Computed values

Task: estimate the RPBE//rev-vdW-DF2 result for the Rh(111) surface step N2H4(a) → NH2NH(a) + H(a) (1.9 MeCp/nm² preadsorbed) (1.57 nm² of surface per periodic cell) (remark: any barrier to entering the layer is left out).
Answer: ETS − E(gas-phase reactant) 0.75 eV

Q: What does RPBE//rev-vdW-DF2 give for the reaction Ru(EtCp)(dmpd)* → Ru(dmpd)* + (EtCp)* on Ru(10-15) precovered with 1.2 dmpd per nm² (1.69 nm² cell, dmpd: 2,4-dimethylpentadienyl) (remark: the barrier may be far too high, as the path may not begin at the reactant's lowest pose)?
A: The ETS − E(gas-phase reactant) is 2.77 eV.

Task: estimate the RPBE//rev-vdW-DF2 result for the elementary step Mo(CH2CHCHCH2)3* → Mo(CH2CHCHCH2)2(CH2CHCHCH)* + H* on CH2CHCHCH2-covered Mo(110) with 1.7 preadsorbed CH2CHCHCH2 per nm² (1.75 nm² of surface per periodic cell) (remark: any barrier to entering the layer is left out).
Answer: ETS − E(gas-phase reactant) 0.14 eV

Task: estimate the r²SCAN+rVV10//rev-vdW-DF2 result for the reaction Ru(acac)3* → Ru(acac)2* + acac* on Al-terminated RuAl(100) precovered with 11.2 H per nm² (1.61 nm² cell, acac: acetylacetonate) (remark: the same calculation in rev-vdW-DF2 missed its lab check on clean surfaces' barriers; any barrier to entering the layer is left out).
Answer: ETS − E(gas-phase reactant) -4.30 eV